{"compound": "wurtzite GaN", "space_group": "P6_3mc, #186", "system": "P substituting for Ga, q = +2, n_def = 1 × 10²⁰ cm⁻³, no scattering by free carriers", "method": "PBEsol (partly with r2SCAN force constants) + T-matrix and Boltzmann transport", "remark": "the same calculation in r2SCAN missed its lab check on dopants that give free carriers; the defect's scattering is probably a little low", "in-plane (⊥ c) lattice thermal conductivity at 300 K [W m-1 K-1]": 142, "lattice contribution to the thermal conductivity in the c direction at 300 K [W m-1 K-1]": 135}
{"compound": "α-BeO", "system": "F at an interstitial site, defect charge -1, conc. 1E20 cm-3, w/o free-carrier scattering, directional avg.", "method": "r2SCAN + T-matrix and Boltzmann transport", "remark": "this method missed its lab check on dopants that give free carriers; the defect's scattering is probably a little low", "lattice thermal conductivity κ_L at 300 K for a boundary mean free path of 20 nm [W m-1 K-1]": 37.5, "lattice thermal conductivity κ_L at 300 K for a boundary mean free path of 100 nm [W m-1 K-1]": 70.7, "lattice thermal conductivity κ_L at 300 K for a boundary mean free path of 1000 nm [W m-1 K-1]": 108}
{"compound": "zinc blende GaP", "system": "F substituting for P, 1×10²⁰ cm⁻³ neutral defects, fluorine relaxed off-site into a vacancy–interstitial-like configuration", "method": "r2SCAN + T-matrix and Boltzmann transport", "remark": "this method missed its lab check", "LTC at 300 K with the defect modelled solely by its mass difference ΔM [W m-1 K-1]": 101, "κ_L (300 K, defect IFC perturbation only) [W m-1 K-1]": 31.4}
{"compound": "beta-Si3N4", "system": "P substituting for Si, defect charge +1, conc. 1E20 cm-3, w/o free-carrier scattering, directional avg.", "method": "HSE06 (partly with r2SCAN force constants) + T-matrix and Boltzmann transport", "remark": "the same calculation in r2SCAN missed its lab check on dopants that give free carriers; the defect's scattering is probably a little low; this method makes the pure crystal's conductivity far too high", "lattice thermal conductivity κ_L at 300 K for a boundary mean free path of 20 nm [W m-1 K-1]": 24.0, "lattice thermal conductivity κ_L at 300 K for a boundary mean free path of 100 nm [W m-1 K-1]": 61.4, "lattice thermal conductivity κ_L at 300 K for a boundary mean free path of 1000 nm [W m-1 K-1]": 129}
{"compound": "diamond cubic Si", "system": "Mg at an interstitial site, q = +2, n_def = 1 × 10²⁰ cm⁻³, no scattering by free carriers", "method": "HSE06 (partly with r2SCAN force constants) + T-matrix and Boltzmann transport", "remark": "the same calculation in r2SCAN missed its lab check on dopants that give free carriers", "lattice thermal conductivity κ_L at 300 K with the defect modeled as a massless force-constant perturbation [W m-1 K-1]": 131}
{"compound": "C", "space_group": "Fd-3m, #227", "system": "Ru at a substitutional site, N_defect = 1E+20 cm-3, zero defect charge", "method": "PBEsol (partly with r2SCAN force constants) + T-matrix and Boltzmann transport", "remark": "the same calculation in r2SCAN missed its lab check; from a small supercell, whose images affect the defect strongly", "lattice thermal conductivity κ_L at 300 K for a boundary mean free path of 20 nm [W m-1 K-1]": 64.8, "lattice thermal conductivity κ_L at 300 K for a boundary mean free path of 100 nm [W m-1 K-1]": 178, "lattice thermal conductivity κ_L at 300 K for a boundary mean free path of 1000 nm [W m-1 K-1]": 340}
{"compound": "corundum (Al2O3)", "system": "W substituting for Al, direction-averaged, defect charge +3, carrier-phonon scattering not included", "method": "PBEsol (partly with r2SCAN force constants) + T-matrix and Boltzmann transport", "remark": "the same calculation in r2SCAN missed its lab check on dopants that give free carriers; the defect's scattering is probably a little low", "κ_lat(300 K) at a defect concentration of 1×10¹⁷ cm⁻³ [W m-1 K-1]": 36.4, "lattice thermal conductivity at 300 K for a defect concentration of 1 × 10¹⁸ cm⁻³ [W m-1 K-1]": 36.0, "κ_L at 300 K with 1 × 10¹⁹ defects/cm³ [W m-1 K-1]": 33.0, "κ_L at 300 K with 1 × 10²⁰ defects/cm³ [W m-1 K-1]": 22.0, "phonon thermal conductivity at 300 K and a defect density of 1 × 10²¹ cm⁻³ [W m-1 K-1]": 8.59}
{"compound": "2H-AlN", "system": "vanadium substituting for Al, uncharged, 2 unpaired electrons per defect, mean over crystal directions", "method": "HSE06 (partly with r2SCAN force constants) + T-matrix and Boltzmann transport", "remark": "the same calculation in r2SCAN missed its lab check; leaves out scattering by the defect's spin or reorientation", "κ_lat(300 K) at a defect concentration of 1×10¹⁷ cm⁻³ [W m-1 K-1]": 340, "lattice thermal conductivity at 300 K for a defect concentration of 1 × 10¹⁸ cm⁻³ [W m-1 K-1]": 335, "κ_L at 300 K with 1 × 10¹⁹ defects/cm³ [W m-1 K-1]": 301, "κ_L at 300 K with 1 × 10²⁰ defects/cm³ [W m-1 K-1]": 195, "phonon thermal conductivity at 300 K and a defect density of 1 × 10²¹ cm⁻³ [W m-1 K-1]": 81.6}
{"compound": "monoclinic HfO2", "space_group": "P2_1/c, #14", "system": "vanadium substituting for Hf, 1 × 10²⁰ defects per cm³ in the +1 charge state, phonon-carrier scattering not included, axes chosen so that a < b < c", "method": "PBEsol (partly with r2SCAN force constants) + T-matrix and Boltzmann transport", "remark": "the same calculation in r2SCAN missed its lab check on dopants that give free carriers; the defect's scattering is probably a little low; the host's anharmonic force constants fit less well than usual", "lattice thermal conductivity along the a axis at 300 K [W m-1 K-1]": 11.3, "κ_L along b at 300 K [W m-1 K-1]": 12.7, "lattice thermal conductivity perpendicular to the ab plane at 300 K [W m-1 K-1]": 9.77}
{"compound": "rutile GeO2", "space_group": "P4_2/mnm, #136", "system": "Sb substituting for Ge, defect charge +1, conc. 1E20 cm-3, w/o free-carrier scattering, directional avg.", "method": "PBEsol (partly with r2SCAN force constants) + T-matrix and Boltzmann transport", "remark": "the same calculation in r2SCAN missed its lab check on dopants that give free carriers", "LTC at 300 K with the defect modelled solely by its mass difference ΔM [W m-1 K-1]": 41.1}
{"compound": "rock salt MgO", "system": "Sc substituting for Mg, q = +1, n_def = 1 × 10²⁰ cm⁻³, no scattering by free carriers", "method": "HSE06 (partly with r2SCAN force constants) + T-matrix and Boltzmann transport", "remark": "the same calculation in r2SCAN missed its lab check on dopants that give free carriers; the defect's scattering is probably a little low", "κ_L (300 K, defect IFC perturbation only) [W m-1 K-1]": 51.0}
{"compound": "BN", "space_group": "F-43m, #216", "system": "Mg substituting for B, q = -1, n_def = 1 × 10²⁰ cm⁻³, no scattering by free carriers", "method": "r2SCAN + T-matrix and Boltzmann transport", "remark": "this method missed its lab check on dopants that give free carriers; the defect's scattering is probably a little low", "lattice thermal conductivity κ_L at 300 K for a boundary mean free path of 20 nm [W m-1 K-1]": 54.9, "lattice thermal conductivity κ_L at 300 K for a boundary mean free path of 100 nm [W m-1 K-1]": 129, "lattice thermal conductivity κ_L at 300 K for a boundary mean free path of 1000 nm [W m-1 K-1]": 232}
{"compound": "zinc blende SiC", "system": "I substituting for C, q = +3, n_def = 1 × 10²⁰ cm⁻³, no scattering by free carriers", "method": "PBEsol (partly with r2SCAN force constants) + T-matrix and Boltzmann transport", "remark": "the same calculation in r2SCAN missed its lab check on dopants that give free carriers; the defect's scattering is probably a little low; may not be converged in the phonon mesh; from a small supercell, whose images affect the defect strongly", "lattice thermal conductivity κ_L at 300 K for a boundary mean free path of 20 nm [W m-1 K-1]": 27.3, "lattice thermal conductivity κ_L at 300 K for a boundary mean free path of 100 nm [W m-1 K-1]": 55.4, "lattice thermal conductivity κ_L at 300 K for a boundary mean free path of 1000 nm [W m-1 K-1]": 83.7}
{"compound": "zinc blende GaAs", "system": "H at an interstitial site, q = -1, n_def = 1 × 10²⁰ cm⁻³, no scattering by free carriers", "method": "HSE06 (partly with r2SCAN force constants) + T-matrix and Boltzmann transport", "remark": "the same calculation in r2SCAN missed its lab check on dopants that give free carriers; the defect's scattering is probably a little low; from a small supercell, whose images affect the defect strongly", "lattice thermal conductivity κ_L at 300 K for a boundary mean free path of 20 nm [W m-1 K-1]": 5.74, "lattice thermal conductivity κ_L at 300 K for a boundary mean free path of 100 nm [W m-1 K-1]": 10.6, "lattice thermal conductivity κ_L at 300 K for a boundary mean free path of 1000 nm [W m-1 K-1]": 17.5}
{"compound": "GaInZnO4", "space_group": "R3m, #160", "system": "Na substituting for Zn, ordered approximant, net defect charge -1 e, 1×10²⁶ defects/m³, e-ph scattering omitted", "method": "PBEsol (partly with r2SCAN force constants) + T-matrix and Boltzmann transport", "remark": "the same calculation in r2SCAN missed its lab check on dopants that give free carriers; the defect's scattering is probably a little low; the change in the bonds probably reaches beyond the atoms calculated; the real, disordered material conducts heat much less well", "in-plane (⊥ c) lattice thermal conductivity at 300 K [W m-1 K-1]": 23.4, "lattice contribution to the thermal conductivity in the c direction at 300 K [W m-1 K-1]": 17.6}
{"compound": "zinc blende InP", "space_group": "F-43m, #216", "system": "Mg at an interstitial site, +2 charge state, excluding phonon scattering by free carriers", "method": "PBEsol (partly with r2SCAN force constants) + T-matrix and Boltzmann transport", "remark": "the same calculation in r2SCAN missed its lab check on dopants that give free carriers; the defect's scattering is probably a little low", "κ_lat(300 K) at a defect concentration of 1×10¹⁷ cm⁻³ [W m-1 K-1]": 51.0, "lattice thermal conductivity at 300 K for a defect concentration of 1 × 10¹⁸ cm⁻³ [W m-1 K-1]": 50.2, "κ_L at 300 K with 1 × 10¹⁹ defects/cm³ [W m-1 K-1]": 44.0, "κ_L at 300 K with 1 × 10²⁰ defects/cm³ [W m-1 K-1]": 25.8, "phonon thermal conductivity at 300 K and a defect density of 1 × 10²¹ cm⁻³ [W m-1 K-1]": 12.6}
{"compound": "zinc-blende GeSi", "space_group": "F-43m", "system": "Mg on Ge's site, ordered model, charge -2, no free-carrier scattering, 1e20 defects/cm³", "method": "HSE06 (partly with r2SCAN force constants) + T-matrix and Boltzmann transport", "remark": "the same calculation in r2SCAN missed its lab check on dopants that give free carriers; the change in the bonds probably reaches beyond the atoms calculated; the real, disordered material conducts heat much less well", "LTC at 300 K with the defect modelled solely by its mass difference ΔM [W m-1 K-1]": 94.3, "κ_L (300 K, defect IFC perturbation only) [W m-1 K-1]": 52.4}
{"compound": "B4 ZnO", "system": "vanadium substituting for Zn, defect charge +3, conc. 1E20 cm-3, w/o free-carrier scattering, directional avg.", "method": "HSE06 (partly with r2SCAN force constants) + T-matrix and Boltzmann transport", "remark": "the same calculation in r2SCAN missed its lab check on dopants that give free carriers; the defect's scattering is probably a little low", "κ_L (300 K, defect IFC perturbation only) [W m-1 K-1]": 27.6}
{"compound": "zinc blende GaSb", "space_group": "F-43m, #216", "system": "F substituting for Sb, charge state 0, optimized geometry with off-center F, similar to an interstitial-vacancy complex", "method": "r2SCAN + T-matrix and Boltzmann transport", "remark": "this method missed its lab check", "κ_lat(300 K) at a defect concentration of 1×10¹⁷ cm⁻³ [W m-1 K-1]": 36.1, "lattice thermal conductivity at 300 K for a defect concentration of 1 × 10¹⁸ cm⁻³ [W m-1 K-1]": 35.0, "κ_L at 300 K with 1 × 10¹⁹ defects/cm³ [W m-1 K-1]": 27.6, "κ_L at 300 K with 1 × 10²⁰ defects/cm³ [W m-1 K-1]": 12.5, "phonon thermal conductivity at 300 K and a defect density of 1 × 10²¹ cm⁻³ [W m-1 K-1]": 4.06}
{"compound": "Ge-I", "system": "C at an interstitial site, q = +1, S = 1/2, n_def = 1 × 10²⁰ cm⁻³, no scattering by free electrons or holes", "method": "HSE06 (partly with r2SCAN force constants) + T-matrix and Boltzmann transport", "remark": "the same calculation in r2SCAN missed its lab check on dopants that give free carriers; leaves out scattering by the defect's spin or reorientation; rough, as its electronic state depends on the k-points", "lattice thermal conductivity κ_L at 300 K for a boundary mean free path of 20 nm [W m-1 K-1]": 6.90, "lattice thermal conductivity κ_L at 300 K for a boundary mean free path of 100 nm [W m-1 K-1]": 12.9, "lattice thermal conductivity κ_L at 300 K for a boundary mean free path of 1000 nm [W m-1 K-1]": 20.4}
{"compound": "β-Ga2O3", "space_group": "C2/m, #12", "system": "P substituting for O, O site (CN = 3, 2 tetrahedral Ga neighbors), Q = -1, P off-site after relaxation, w/o free-carrier scattering, defect conc. 1E20/cm3, directional avg.", "method": "HSE06 (partly with r2SCAN force constants) + T-matrix and Boltzmann transport", "remark": "the same calculation in r2SCAN missed its lab check on dopants that give free carriers; the defect's scattering is probably a little low", "lattice thermal conductivity κ_L at 300 K for a boundary mean free path of 20 nm [W m-1 K-1]": 4.72, "lattice thermal conductivity κ_L at 300 K for a boundary mean free path of 100 nm [W m-1 K-1]": 7.10, "lattice thermal conductivity κ_L at 300 K for a boundary mean free path of 1000 nm [W m-1 K-1]": 10.4}
{"compound": "bixbyite In2O3", "space_group": "Ia-3, #206", "system": "Zn substituting for In, In site with C2 symmetry, charge state -1, free-carrier scattering neglected, defect concentration 1 × 10²⁰ cm⁻³", "method": "HSE06 (partly with r2SCAN force constants) + T-matrix and Boltzmann transport", "remark": "the same calculation in r2SCAN missed its lab check on dopants that give free carriers; the defect's scattering is probably a little low", "lattice thermal conductivity κ_L at 300 K for a boundary mean free path of 20 nm [W m-1 K-1]": 3.68, "lattice thermal conductivity κ_L at 300 K for a boundary mean free path of 100 nm [W m-1 K-1]": 6.03, "lattice thermal conductivity κ_L at 300 K for a boundary mean free path of 1000 nm [W m-1 K-1]": 9.96}
{"compound": "wurtzite InN", "system": "Zn substituting for In, defect charge -1, conc. 1E20 cm-3, w/o free-carrier scattering, directional avg.", "method": "PBEsol (partly with r2SCAN force constants) + T-matrix and Boltzmann transport", "remark": "the same calculation in r2SCAN missed its lab check on dopants that give free carriers; the defect's scattering is probably a little low; the host's gap nearly or wholly closes in this functional", "lattice thermal conductivity κ_L at 300 K for a boundary mean free path of 20 nm [W m-1 K-1]": 10.9, "lattice thermal conductivity κ_L at 300 K for a boundary mean free path of 100 nm [W m-1 K-1]": 27.2, "lattice thermal conductivity κ_L at 300 K for a boundary mean free path of 1000 nm [W m-1 K-1]": 55.8}